| Compound | Functional | Remark | Activation barrier from the adsorbed reactant [eV] | Energy of the transition state relative to the gas-phase reactant [eV] |
|---|---|---|---|---|
| the reaction cyclo[C(CHCH2)CHCHCHCHCH]* → cyclo[C(CHCH)CHCHCHCHCH]* + H* on Ru(10-15) | r2SCAN+rVV10//rev-vdW-DF2 | the same calculation in rev-vdW-DF2 missed its lab check | 0.56 | -3.86 |
| the reaction Zn(C2H5)2* → Zn(C2H5)* + C2H5* on Mo(110) | rev-vdW-DF2 | this method missed its lab check; the saddle has no imaginary mode on a rigid slab; it probably has a faster way to split | 0.04 | -1.65 |